Calculated properties

r2SCAN on r2SCAN+rVV10 geometries run on p(2×2) asymmetric-dimer reconstruction of clean Ge(100), surface Ge atom (bonded to 3 Ge, and to N of the adsorbate; 0.5 Å below the adsorbate-free surface's top heavy atom) beside intact adsorbed SiMe3(NMe2), θ = 0.78 nm⁻² finished: ground-state Bader charge of Ge = 0.24 e, Bader charge on Ge in the core-hole state, including the charge of the hole = 0.03 e